Calculations on rhombohedral PbFe$_{4}$Si$_{3}$ (R3) with DFT (LDA) yield a density of 8.712 g/cm³, a mean distance to the nearest neighbour of 2.317 Å, a lattice constant a of 6.432 Å, a lattice constant c of 8.217 Å and a mean distance from the Pb site to its 13 nearest neighbours of 2.714 Å.
Calculations on SnZnO2 (P3m1) with DFT (PBEsol) yield a density of 5.928 g/cm³, a mean distance to the nearest neighbour of 2.049 Å, a lattice constant a of 3.295 Å and a mean distance from the Sn site to its 4 nearest neighbours of 2.372 Å.
Calculations on V4S3Se2Te3 (P3m1) with PBE+D3(BJ) yield a density of 5.939 g/cm³, a mean distance to the nearest neighbour of 2.494 Å, a lattice constant a of 3.298 Å, a lattice constant c of 24.96 Å and a mean distance from the V site to its 6 nearest neighbours of 2.510 Å.
Calculations on cubic Si$_{4}$GeC$_{3}$ (P$\bar{4}$3m) (-3% biaxial strain parallel to (110)) with DFT (PBE) yield a density of 3.707 g/cm³, a mean distance to the nearest neighbour of 1.966 Å, a shortest distance from Ge to its first shell of neighbours of 2.192 Å, a longest distance from Ge to its first shell of neighbours of 2.208 Å and a strain normal to the (110) plane of 1.575 %.
Measurements on GeSe (Fm-3m) find a = 5.73 Å (high-temperature cubic B1). Measurements on GeSe (Pnma) find a density of 5.6 g/cm³. With DFT (PBE), we obtain for rock salt GeSe (Fm$\bar{3}$m) a density of 5.548 g/cm³, a mean distance to the nearest neighbour of 2.831 Å, a lattice constant a of 5.662 Å and a mean distance from the Se site to its 6 nearest neighbours of 2.831 Å.
Calculations on orthorhombic WTa$_{3}$ (Cmmm) with DFT (PBE) yield a density of 17.07 g/cm³, a mean distance to the nearest neighbour of 2.796 Å, a lattice constant a of 3.258 Å, a lattice constant b of 4.686 Å, a lattice constant c of 9.260 Å and a mean distance from the W site to its 8 nearest neighbours of 2.815 Å.
Calculations on trigonal AgNaBr$_{2}$ (P3m1) with DFT (r2SCAN) yield a density of 4.800 g/cm³, a mean distance to the nearest neighbour of 2.920 Å, a lattice constant a of 4.164 Å, a lattice constant c of 20.09 Å and a mean distance from the Br site to its 6 nearest neighbours of 2.930 Å.
Calculations on orthorhombic Pt$_{2}$Pd$_{4}$Si$_{3}$ (Amm2) with DFT (r2SCAN) yield a density of 11.57 g/cm³, a mean distance to the nearest neighbour of 2.445 Å, a lattice constant a of 3.612 Å, a lattice constant b of 11.18 Å, a lattice constant c of 6.401 Å and a mean distance from the Pt site to its 11 nearest neighbours of 2.726 Å.